Simulation summary

When YTlGeBr6 (space group P312) is calculated with DFT-LDA, the elastic stiffness constant C13 is 16.63 GPa, the elastic stiffness constant C33 is 23.98 GPa, the elastic stiffness constant C44 is 7.98 GPa, the Poisson's ratio (Voigt–Reuss–Hill average) is 0.376, the polycrystalline longitudinal sound velocity is 2.561 km/s and the shear sound speed (polycrystalline) is 1.141 km/s.
We ran HSE06 hybrid DFT on Sc₂N (space group R3̄m) and found that its elastic stiffness constant C13 is 30.32 GPa, its elastic stiffness constant C33 is 209.2 GPa, its elastic stiffness constant C44 is 32.65 GPa, its Poisson's ratio (Voigt–Reuss–Hill average) is 0.267, its polycrystalline longitudinal sound velocity is 7.211 km/s and its shear sound speed (polycrystalline) is 4.066 km/s.